According to r²SCAN+SOC, YSiGe in I-4m2 (1 + 1 superlattice) has a formation energy of -0.57 eV/atom.
According to DFT (PBEsol), InCuCoCr in P4/mmm, no. 123 (superlattice, 2/2 stacking) has a formation energy of 0.21 eV/atom.